DFT results

Task: estimate the PBE+U result for Al2Co2O9Sb2 (space group Pbam).
Answer: net magnetic moment μ 0.00 Bohr magnetons per atom

Task: estimate the rSCAN result for a two-dimensional structure of MoSSe (biaxial in-plane strain ε = +2%).
Answer: orientationally averaged effective hole mass (harmonic average) 2.170 m0, E_strained − E_unstrained 11.35 meV per atom and average in-plane stress (tensile positive) 2.949 N/m

Q: What does LDA give for O3Se3TeW (space group Cmm2) (at 2 GPa)?
A: The d_max from W to its first coordination shell is 1.826 Å and the (V − V_0)/V_0 is -5.555 %.

Q: What does r2SCAN give for HgPbF6 (space group P4/mmm) (remark: doubtful: it includes the strain energy of another functional's geometry)?
A: The E_f is -1.79 eV atom⁻¹.

Q: What does GFN1-xTB (tight binding) give for C3Ge5 (space group P-43m)?
A: The arithmetic mean of the Voigt and Reuss shear moduli is 68.82 GPa, the Hill-averaged Young's modulus is 173.5 GPa, the stiffness matrix element C11 is 193.8 GPa, the stiffness matrix element C12 is 84.07 GPa and the stiffness matrix element C44 is 80.09 GPa.

Task: estimate the PBEsol result for L11 CuPt (space group R-3m) (at 3 GPa).
Answer: cell parameter a 2.685 Å, cell parameter along the c axis 12.71 Å, ρ_calc 16.23 g/cc, avg. NN distance r_NN 2.625 Å, minimum first-shell coordination distance d_min of Pt 2.625 Å and d_max from Pt to its first coordination shell 2.685 Å
In experiments on CuPt (hongshiite, R-3m) at ambient pressure, the density is 15.63 g/cm³. In experiments on CuPt (L1_1 (rhombohedral, ordered), R-3m) at ambient pressure, a = 2.7, c = 12.9 Å.

Q: What does LDA give for a sheet of Sb2SeTe2 (+1% uniaxial strain along a shortest lattice vector) (remark: doubtful)?
A: The VBM depth below vacuum is 5.57 eV.

Q: What does MACE-MPA-0 (machine-learned potential) give for ordered Sc0.75Al0.25N (space group C2/m) (under +4.5% shear between [100] and [010])?
A: The E_strained − E_unstrained is 8.492 meV per atom and the shear stress σ_s is 5.628 GPa.

Q: What does PET-OMAD-S (machine-learned potential) give for ordered In0.5Ga0.5P0.75Sb0.25 (space group Cmm2)?
A: The mean atomic volume is 24.7 A^3/atom.

Q: What does SevenNet-l3i5 (machine-learned potential) give for Si4TiWZr2 (space group Pm) (-2.4% strain applied along the [100] axis)?
A: The E_strained − E_unstrained is 6.710 meV per atom and the axial stress under uniaxial loading (tensile positive) is -5.658 GPa.

Task: estimate the GLLB-SC result for HfSe4Sn (space group P-3m1) (+1.6% equibiaxial strain in (0001)).
Answer: orientationally averaged effective hole mass (harmonic average) 0.526 m0

Q: What does PBE+D3 give for chalcopyrite MgP2Si (+3% equibiaxial strain in (001))?
A: The average electron effective mass is 0.36 m0.

Q: What does HSE06@PBE give for O3PbZr (space group Amm2) (+1.5% equibiaxial strain in (100))?
A: The calculated VBM–CBM gap is 3.65 eV.

Task: estimate the HSE06@PBE result for Mg5Te6Zn (space group P31m).
Answer: calculated direct band gap 2.968 eV

Task: estimate the PBE result for HfNi2Si2 (space group I4/mmm) (under biaxial strain of +2.4% in the (001) plane, other dimensions fixed).
Answer: DOS near E_F (about ±0.2 eV) 0.516 states/eV per atom and average in-plane stress (σ_xx + σ_yy)/2 (tensile > 0) 7.869 GPa

Q: What does PBEsol give for Cl6Cs2Hf (space group Fm-3m) (+1.5% equibiaxial strain in (110))?
A: The E_strained − E_unstrained is 0.639 meV per atom and the average in-plane stress (σ_xx + σ_yy)/2 (tensile > 0) is 0.307 GPa.

Q: What does r2SCAN give for Ag3Cu3In2 (space group Pm)?
A: The calculated VBM–CBM gap is 0.00 eV.

Q: What does PBEsol give for half-Heusler TiNiGe (space group F-43m)?
A: The average electron effective mass is 0.89 m0.

Task: estimate the PBE result for ordered Ga0.5In0.5P0.5Sb0.5 (space group R3m).
Answer: calculated VBM–CBM gap 0.00 eV

Task: estimate the PET-OMat-S (machine-learned potential) result for C2CrTa (space group R-3m).
Answer: compression modulus 230 GPa

Q: What does r2SCAN give for Al3AsP2 (space group P3m1)?
A: The orientationally averaged effective hole mass (harmonic average) is 0.335 m0, the arithmetic mean of the Voigt and Reuss shear moduli is 49.30 GPa, the Hill-averaged Young's modulus is 124.0 GPa, the stiffness matrix element C11 is 160.4 GPa and the stiffness matrix element C12 is 52.87 GPa.

Q: What does PBE give for Mg4Bi2O9 (space group P-3c1)?
A: The ρ_calc is 6.116 g/cc, the avg. NN distance r_NN is 2.085 Å, the cell parameter a is 5.355 Å, the cell parameter along the c axis is 14.41 Å and the mean distance d_avg of the 6 nearest atoms from the Bi site is 2.162 Å.

Task: estimate the r2SCAN result for Al4Hf3C6 (space group R-3m) (+1.5% biaxial strain in the (0001) plane, other dimensions held) (remark: doubtful: the k-mesh, or the interpolation on it, may be too coarse).
Answer: DOS near E_F (about ±0.4 eV) 0.131 states/eV per atom

Task: estimate the PBE+D3(BJ) result for NbMo3S8 (space group Pmm2).
Answer: DOS near E_F (about ±0.4 eV) 0.240 states/eV per atom